First-principles data

| crystal | symmetry | method | magnetic moment per atom [μ_B/atom] |
|---|---|---|---|
| Li2MgH4 | Pbam | r²SCAN+rVV10 | 0.00 |
| LaZn11 | I41/amd | DFT (r2SCAN) | 0.00 |
| ScSbO4 | Cmmm | hybrid DFT (HSE06) | 0.00 |
| boron oxide | P32 | DFT (PBEsol) | 0.00 |
| sodium bismuth fluoride | P3 | rev-vdW-DF2 | 0.00 |
| Sr4N2Te | C2/m | DFT (r2SCAN) | 0.00 |
| Zr3As2S | R-3m | DFT (r2SCAN) | 0.00 |
| AuSb9 | R3m | DFT (r2SCAN) | 0.00 |